Q: What does rev-vdW-DF2//r2SCAN+rVV10 give for the reaction [C2H3O2]* + Hf(NEtMe)4 → NEtMe* + [C2H3O2]Hf(NEtMe)3 (Hf(NEtMe)4 = tetrakis(ethylmethylamido)hafnium) at a full inhibitor layer of acetic acid (bound by AcOH + OH* → C2H3O2* + H2O; 3.4 per nm²) on OH-terminated amorphous SiO2 (4.1 OH nm⁻²) (supercell area of 1.45 nm²) (remark: not checked against measurements; an unconfirmed saddle; one patch of a glass that a learned potential made; the slab has a lower form)?
A: The apparent barrier (transition state vs. separated reactants) is -0.07 eV and the activation barrier from the adsorbed state is 0.79 eV.

Q: What does optB88-vdW//r2SCAN+rVV10 give for the reaction [C6H15O3Si]* + Ru(tmm)(CO)3 → [C6H15O3Si]Ru(tmm)(CO)2* + CO (Ru(tmm)(CO)3 = tricarbonyl(trimethylenemethane)ruthenium) at a full inhibitor layer of trimethoxy(propyl)silane (bound by Si(nPr)(OMe)3 → SiC6H15O3* + ½ H2; 1.9 per nm²) on clean Ru(0001) (supercell area of 1.57 nm²) (remark: not checked against measurements; an unconfirmed saddle)?
A: The apparent barrier (transition state vs. separated reactants) is 1.17 eV and the activation barrier from the adsorbed state is 1.82 eV.

Task: estimate the HSE06-D3(BJ)//r2SCAN+rVV10 result for the reaction Mo(CO)6 → Mo(CO)5* + CO at a full inhibitor layer of hexafluoroacetylacetone (enol) (bound by Hhfac + OH* → C5HO2F6* + H2O; 2.7 per nm²), less one molecule per cell, on amorphous Al2O3 with 7.2 OH per nm² (1.11 nm² cell) (remark: not checked against measurements; an unconfirmed saddle; one patch of a glass that a learned potential made; the slab has a lower form).
Answer: apparent barrier (transition state vs. separated reactants) 1.62 eV and activation barrier from the adsorbed state 2.01 eV

Q: What does rev-vdW-DF2//r2SCAN+rVV10 give for the reaction Hf(NEtMe)4 → HfC12H32N4(H)* (in which the surface's O-H bond parts, with what it took from the surface in brackets; Hf(NEtMe)4 = tetrakis(ethylmethylamido)hafnium) at a full inhibitor layer of acetylacetone (enol) (bound by Hacac + OH* → C5H7O2* + H2O; 3.3 per nm²) on OH-terminated amorphous HfO2 (6.7 OH nm⁻²) (supercell area of 1.19 nm²) (remark: not checked against measurements; one patch of a glass that a learned potential made)?
A: The apparent barrier (transition state vs. separated reactants) is 0.88 eV and the transition-state energy difference between the inhibited and uninhibited surfaces (inhibited − uninhibited, each at its best site) is 2.11 eV.

Task: estimate the optB88-vdW//r2SCAN+rVV10 result for the reaction O-H* + HfCl4 → O-HfCl3* + HCl at a full inhibitor layer of (dimethylamino)trimethylsilane (bound by SiMe3(NMe2) + H* → SiC3H9* + C2H7N; 2.0 per nm²) on beta-Si3N4 (0001) with 6.0 OH and 6.0 NH groups per nm² (supercell area of 1.50 nm²) (remark: not checked against measurements; from a constrained structure, not a true saddle; the slab has a lower form).
Answer: apparent barrier (transition state vs. separated reactants) 0.84 eV, activation barrier from the adsorbed state 1.28 eV and transition-state energy difference between the inhibited and uninhibited surfaces (inhibited − uninhibited, each at its best site) 0.77 eV

Q: What does r2SCAN+rVV10 give for the reaction Si-Si + HF → Si-F + H-Si of one molecule with one Si-Si bond in a-SiC:H with 42 at.% H (modeled as Si40C44H60) (at one 2.49 Å bond picked for a low product, with the attacked Si bonded to 1 H, 2 C and 1 Si, and the leaving Si to 3 C and 1 Si at angles of 98°, 107° and 135° to the bond) (remark: barely checked against measurements; the glass is a bond-switching model; probably about 0.2 eV too low, to judge by coupled cluster on molecules)?
A: The ETS (vs. free gas + empty glass) is 1.59 eV and the ΔE‡ relative to the molecule's lowest minimum beside the bond is 1.96 eV.

Q: What does optB88-vdW//r2SCAN+rVV10 give for the reaction [C5H7O2]* + Ru(tmm)(CO)3 → [C5H7O2]Ru(tmm)(CO)2* + CO (Ru(tmm)(CO)3 = tricarbonyl(trimethylenemethane)ruthenium) at a full inhibitor layer of acetylacetone (enol) (bound by Hacac → C5H7O2* + ½ H2; 3.4 per nm²) on bare TiN(100) (1.78 nm² cell) (remark: not checked against measurements; from a constrained structure, not a true saddle)?
A: The apparent barrier (transition state vs. separated reactants) is 4.68 eV.

Q: What does rev-vdW-DF2//r2SCAN+rVV10 give for the reaction Ru(EtCp)2 → C14H17Ru* + H* (by C-H scission; Ru(EtCp)2 = bis(ethylcyclopentadienyl)ruthenium) at a full inhibitor layer of bis(dimethylamino)dimethylsilane (bound by SiMe2(NMe2)2 → SiC4H12N* + C2H6N*; 1.3 per nm²), less one molecule per cell, on bare W(110) (1.48 nm² cell) (remark: not checked against measurements)?
A: The apparent barrier (transition state vs. separated reactants) is -2.23 eV, the activation barrier from the adsorbed state is 0.60 eV, the transition-state energy difference between the inhibited and uninhibited surfaces (inhibited − uninhibited, each at its best site) is 1.22 eV and the reaction energy with the products still adsorbed, referenced to the separated reactants is -3.16 eV.